Simulation summary

crystal & system & theory & remark & Fermi contact hyperfine constant of ⁷⁵As [MHz] & ⁷⁵As anisotropic HFCC (A∥ − A$_{iso}$)/2 [MHz] \\
\hline
gallium monoarsenide & Se on the As site next to a missing Ga atom, charge -1, spin 1/2, about Cs symmetry, nucleus: As with 4 Ga at 2.45 to 2.47 Å, 4.15 Å from the atom with the most spin, mean of 2 alike & r2SCAN on HSE06 geometries & probably depends on the cell's size; the isotropic part lacks core polarization; in a test radical the isotropic part was over 25% off the all-electron value & 12.5 & 10.4 \\